Calculations on rhombohedral ordered Cs$_{0.375}$Rb$_{0.5}$Na$_{0.125}$I [R$\bar{3}$m, no. 166] with r²SCAN+rVV10 yield a Na quadrupolar coupling magnitude of 0.181 MHz and a highest Na NQR frequency of 0.090 MHz.

With r²SCAN+rVV10, we obtain for rhombohedral As$_{3}$La$_{8}$SSe$_{4}$ [R$\bar{3}$m, no. 166] a S quadrupolar coupling magnitude of 0.887 MHz and a highest S NQR frequency of 0.443 MHz.

Calculations on monoclinic Cl$_{8}$H$_{2}$NaSb [C2/m, no. 12] with r²SCAN+rVV10 yield a Sb quadrupolar coupling magnitude of 52.6 MHz, a highest Sb NQR frequency of 15.8 MHz, a H-site V$_{zz}$ of 2.27 ×10²¹ V/m², an electric field gradient asymmetry η at the hydrogen nucleus of 0.03, a H quadrupolar coupling magnitude of 0.157 MHz and a highest H NQR frequency of 0.119 MHz.

With r2SCAN, we obtain for hexagonal Al$_{3}$IrLa$_{3}$Si$_{2}$ [P$\bar{6}$2m, no. 189] an Al quadrupolar coupling magnitude of 10.4 MHz, a highest Al NQR frequency of 3.08 MHz, a Si-site V$_{zz}$ of -4.96 ×10²¹ V/m² and an electric field gradient asymmetry η at the silicon nucleus of 0.00.

Calculations on hexagonal AlMn$_{3}$Ti$_{2}$ [P6$_{3}$/mmc, no. 194] with r2SCAN yield a Mn quadrupolar coupling magnitude of 24.2 MHz, a highest Mn NQR frequency of 7.21 MHz, an Al-site V$_{zz}$ of -1.68 ×10²¹ V/m², an electric field gradient asymmetry η at the aluminum nucleus of 0.10, an Al quadrupolar coupling magnitude of 5.95 MHz and a highest Al NQR frequency of 1.78 MHz.

With r2SCAN, we obtain for tetragonal Al$_{2}$CFe$_{2}$Y [P4/mmm, no. 123] an Al quadrupolar coupling magnitude of 3.17 MHz, a highest Al NQR frequency of 0.951 MHz, a C-site V$_{zz}$ of 2.46 ×10²¹ V/m² and an electric field gradient asymmetry η at the carbon nucleus of 0.08.

With r²SCAN+rVV10, we obtain for rhombohedral Cl$_{6}$IrRb [R$\bar{3}$m, no. 166] a Cl quadrupolar coupling magnitude of 42.8 MHz and a highest Cl NQR frequency of 21.8 MHz.

Calculations on orthorhombic GaZn [Cmcm, no. 63] with r2SCAN yield a Ga quadrupolar coupling magnitude of 12.5 MHz and a highest Ga NQR frequency of 6.74 MHz.

With r2SCAN, we obtain for Hf3CuAl3Si2 [P-62m] a Cu quadrupolar coupling magnitude of 10.4 MHz, a highest Cu NQR frequency of 5.18 MHz, an Al-site V$_{zz}$ of -0.92 ×10²¹ V/m², an electric field gradient asymmetry η at the aluminum nucleus of 0.88, an Al quadrupolar coupling magnitude of 3.25 MHz and a highest Al NQR frequency of 0.877 MHz.

Calculations on tetragonal EuSrTl$_{2}$ [P4/mmm, no. 123] with r2SCAN yield a Eu quadrupolar coupling magnitude of 52.6 MHz, a highest Eu NQR frequency of 15.7 MHz, a Tl-site V$_{zz}$ of -0.75 ×10²¹ V/m² and an electric field gradient asymmetry η at the thallium nucleus of 0.64.

With r2SCAN, we obtain for tetragonal MgPt$_{2}$ScSr [I$\bar{4}$m2, no. 119] a Sc quadrupolar coupling magnitude of 10.4 MHz, a highest Sc NQR frequency of 2.23 MHz, a Mg-site V$_{zz}$ of 0.63 ×10²¹ V/m², an electric field gradient asymmetry η at the magnesium nucleus of 0.00, a Mg quadrupolar coupling magnitude of 3.03 MHz and a highest Mg NQR frequency of 0.908 MHz.

With r2SCAN, we obtain for orthorhombic CLaMn$_{2}$Si [Cmcm, no. 63] a Mn quadrupolar coupling magnitude of 29.4 MHz, a highest Mn NQR frequency of 8.41 MHz, a Si-site V$_{zz}$ of -1.02 ×10²¹ V/m², an electric field gradient asymmetry η at the silicon nucleus of 0.82, a C-site V$_{zz}$ of -2.71 ×10²¹ V/m² and an electric field gradient asymmetry η at the carbon nucleus of 0.56.